Simulation summary

β-Ga2O3, C–H defect pair (C_O–H_i), charge state +1, 3-fold coordinated O site, C1 symmetry by PBEsol at r²SCAN's lattice → bond length H-O (at the defect, 80-site cell, one k-point) 1.087 Å, distance H···O (to the nearest acceptor that the defect's H faces, 80-site cell, one k-point) 1.379 Å, bond length C-O (at the defect, 80-site cell, one k-point) 1.567 Å
α-Al2O3 [R-3c, No. 167], H–O defect pair (H_i–O_i), q = -1, point group C1 by RPBE at r²SCAN's lattice → bond length H-O (at the defect, 80-site cell, one k-point) 1.007 Å, distance H···O (to the nearest acceptor that the defect's H faces, 80-site cell, one k-point) 1.363 Å, mean distance from O to 3 Al neighbours (for the defect's O, 80-site cell, one k-point) 1.875 Å
monoclinic HfO2, Ti–H defect pair (Ti_Hf–H_i), q = +1, point group C1 by PBEsol at r²SCAN's lattice → bond length H-O (at the defect) 0.991 Å, distance H···O (to the nearest acceptor that the defect's H faces) 2.056 Å
monoclinic InGaZnO4 [P2/m, No. 10], F–H defect pair (F_i–H_i), row-ordered Ga/Zn, charge state 0, C1 symmetry by r²SCAN → bond length H-O (at the defect, 84-site cell, one k-point) 0.968 Å, distance H···F (to the nearest acceptor that the defect's H faces, 84-site cell, one k-point) 2.026 Å, bond length F-Ga (at the defect, 84-site cell, one k-point) 1.928 Å, net spin moment 0 μB
alpha-quartz SiO2, Ga–H defect pair (Ga_Si–H_i), q = 0, point group C1 by HSE06 at r²SCAN's lattice → bond length H-O (at the defect) 0.975 Å, distance H···O (to the nearest acceptor that the defect's H faces) 2.159 Å
wurtzite ZnO [P63mc], Cu on Zn's site next to interstitial H, charge +1, Cs symmetry by RPBE at r²SCAN's lattice → bond length H-O (at the defect) 0.979 Å, distance H···O (to the nearest acceptor that the defect's H faces) 2.366 Å
HfZrO4 [Pc], Sc on Hf's site next to interstitial H, polar orthorhombic phase, Hf and Zr in alternate (001) planes, charge +1, C1 symmetry by RPBE at r²SCAN's lattice → bond length H-O (at the defect) 0.982 Å, distance H···O (to the nearest acceptor that the defect's H faces) 1.857 Å
zircon-type HfSiO4, vacancy–H defect pair (Va_Si–H_i), -3 charge state, slightly distorted from Cs to C1 symmetry by PBEsol at r²SCAN's lattice → bond length H-O (at the defect) 1.008 Å, distance H···O (to the nearest acceptor that the defect's H faces) 1.815 Å